- NiGe in F-43m, cubic: PBE crystal density 5.761 g/cm3, average nearest-neighbour interatomic distance 2.308 angstrom, a 5.330 angstrom, shortest interatomic distance involving Ni 2.308 angstrom
- Sn2Ag5Zr in Pmm2, orthorhombic: LDA D(E) averaged from about 0.2 eV below to about 0.2 eV above E_F 0.458 states/eV per atom
- HfSSe, sheet, +1% in-plane biaxial strain: r²SCAN E(ε) − E(0) 2.187 meV atom⁻¹, mean normal membrane stress (tension positive) 0.945 N/m
- ordered Ge0.875Sn0.125 in P3m1, trigonal, (0001) in-plane biaxial strain of -1.5%: GFN1-xTB (tight binding) mean atomic volume 24.8 Å3/atom
- LiLuH2F2 in R3m, rhombohedral, P = 8 GPa: PBEsol mean atomic volume 10.1 Å3/atom
- hexagonal WC in P-6m2: PBEsol crystal density 15.76 g/cm3, average nearest-neighbour interatomic distance 2.193 angstrom, a 2.901 angstrom, unit-cell parameter c 2.831 angstrom, mean bond length between the C site and its 6 nearest neighbours 2.193 angstrom; vs experimental value: density = 15.77 g/cm³ (X-ray), a = 2.91 Å (hP2)
- Al2NiRu in P4/mmm, tetragonal, (001) in-plane biaxial strain of +0.8%: PBE mean atomic volume 13.0 Å3/atom
- ordered Hf0.5Zr0.5O2 in Cmmm, orthorhombic, (001) in-plane biaxial strain of -2%: PBEsol E(ε) − E(0) 12.08 meV atom⁻¹, average of the two in-plane principal stresses (tension taken as positive) -7.568 GPa
- GeAs2S2Te2 in Imm2, at 1 GPa: PBEsol mean atomic volume 23.3 Å3/atom
- TcLiAgCl6 in R3, rhombohedral: optB88-vdW ΔE_f -1.09 eV/atom
- 21R-SiC, (11-20) in-plane biaxial strain of +1.5%: PBE+D3 computed E_g (direct) 2.869 eV; vs experimental value: unstrained SiC (cubic, F-43m): smallest direct gap = 6.0 eV (300 K)
- ZrCaO3 in P4mm, tetragonal: PBE (remark: without LO-TO splitting) highest Γ-point phonon frequency 590 1/cm